Simulation summary

Calculations on SrCaPb2Ti4O12 (space group I4/mmm) with PBEsol+U (remark: doubtful: it includes the strain energy of another functional's geometry) yield an E$_{mix}$ (ref. SrPbTi$_{2}$O$_{6}$ and CaPbTi$_{2}$O$_{6}$, both P4/mmm) of 0.791 meV atom⁻¹.